Simulation summary

## W3MoO12 (space group P4), N_O (site 6 of 6), 1 in every 24 substituted
GGA-PBEsol results
remark: doubtful
largest spin moment on one atom: 0.219 μB